Calculated properties

Task: estimate the optB86b-vdW result for ZrCr2Ge2 (I4/mmm) (at 7.5 GPa).
Answer: density of states N(E) averaged over approximately EF ± 0.2 eV 0.748 states/eV per atom and highest spin moment of any atom 1.453 μ_B